Calculated properties

| Compound | Space group | Theory | Electronic permittivity | Ionic permittivity | Refractive index | Birefringence | Reflectance below the gap | Electronic polarisability [Å³ per formula unit] |
|---|---|---|---|---|---|---|---|---|
| ZrGaF5 | No. 14 | r²SCAN | 3.07 | 14.0 | 1.75 | 0.080 | 0.075 | 9.75 |